Formula & System & Method & Remark & Result \\
\hline
β-Si$_{3}$N$_{4}$(0001) terminated with 6.0 Cl/nm² and 6.0 NH/nm² & reaction aniline → NHPh* + H* (by N-H scission, opening one of the surface's Si-N bonds), surface cell area 1.50 nm², p = 10 Pa & transition-state theory on optB88-vdW//r2SCAN+rVV10 & r2SCAN+rVV10 missed its lab check on sticking probabilities; a higher saddle may lie on the way; the product can fall back, so it assumes a further step that takes 1 s; with estimated vibrations & log10 of the site-normalized net reaction rate in s⁻¹ at 150 °C, with competing channels neglected -28.9; log10 of the site-normalized net reaction rate in s⁻¹ at 250 °C, with competing channels neglected -23.9; log10 of the site-normalized net reaction rate in s⁻¹ at 350 °C, with competing channels neglected -22.0; log10 of the site-normalized net reaction rate in s⁻¹ at 450 °C, with competing channels neglected -21.0 \\
amorphous SiO$_{2}$ surface with an OH density of 4.1 nm⁻² & reaction O-H* + Ta(NtBu)(NMe2)3 → O-Ta(NtBu)(NMe2)2* + HNMe2 (Ta(NtBu)(NMe2)3 = (tert-butylimido)tris(dimethylamido)tantalum), surface cell area 1.45 nm², p = 10 Pa & transition-state theory on r2SCAN+rVV10 & this method missed its lab check on sticking probabilities; a lower path may exist; one patch of a glass that a learned potential made; the saddle may be that of another motion; the slab has a lower form & log10 of the site-normalized net reaction rate in s⁻¹ at 150 °C, with competing channels neglected 4.1; log10 of the site-normalized net reaction rate in s⁻¹ at 250 °C, with competing channels neglected 4.1; log10 of the site-normalized net reaction rate in s⁻¹ at 350 °C, with competing channels neglected 4.0; log10 of the site-normalized net reaction rate in s⁻¹ at 450 °C, with competing channels neglected 3.4 \\
Ru(0001) (clean surface) & reaction [C2H3O2]* + Ru(cymene)(chd) → [C2H3O2]Ru(cymene)* + chd (Ru(cymene)(chd) = (1,3-cyclohexadiene)(p-cymene)ruthenium) at a full inhibitor layer of acetic acid (bound by AcOH → C2H3O2* + ½ H2; 7.6 per nm²), less one molecule per cell,, surface cell area 1.57 nm², p = 10 Pa & transition-state theory on r2SCAN+rVV10 & not checked against measurements; a spectator ligand has slipped on or left its metal; an unconfirmed saddle; with estimated vibrations & log10 of the site-normalized net reaction rate in s⁻¹ at 150 °C, with competing channels neglected -29.1; log10 of the site-normalized net reaction rate in s⁻¹ at 250 °C, with competing channels neglected -23.6; log10 of the site-normalized net reaction rate in s⁻¹ at 350 °C, with competing channels neglected -19.9 \\
amorphous HfO$_{2}$ surface with an OH density of 6.7 nm⁻² & reaction O-H* + MoO2Br2 → O-MoO2Br* + HBr, surface cell area 1.19 nm², p = 10 Pa & transition-state theory on optB88-vdW//r2SCAN+rVV10 & r2SCAN+rVV10 missed its lab check on sticking probabilities; one patch of a glass that a learned potential made; with estimated vibrations & log10 of the site-normalized net reaction rate in s⁻¹ at 150 °C, with competing channels neglected 3.0; log10 of the site-normalized net reaction rate in s⁻¹ at 250 °C, with competing channels neglected 4.1; log10 of the site-normalized net reaction rate in s⁻¹ at 350 °C, with competing channels neglected 4.1; log10 of the site-normalized net reaction rate in s⁻¹ at 450 °C, with competing channels neglected 3.9 \\
amorphous Al2O3 with 7.2 OH per nm² & reaction [C5H7O2]* + Ru(tmm)(CO)3 → [C5H7O2]Ru(tmm)(CO)2* + CO (Ru(tmm)(CO)3 = tricarbonyl(trimethylenemethane)ruthenium) at a full inhibitor layer of acetylacetone (enol) (bound by Hacac + OH* → C5H7O2* + H2O; 3.6 per nm²), less one molecule per cell,, 1.11 nm² cell, gas at 10 Pa & transition-state theory on rev-vdW-DF2//r2SCAN+rVV10 & not checked against measurements; an unconfirmed saddle; one patch of a glass that a learned potential made; the slab has a lower form; with estimated vibrations & log10 of the site-normalized net reaction rate in s⁻¹ at 150 °C, with competing channels neglected -19.7; log10 of the site-normalized net reaction rate in s⁻¹ at 250 °C, with competing channels neglected -16.3; log10 of the site-normalized net reaction rate in s⁻¹ at 350 °C, with competing channels neglected -13.9 \\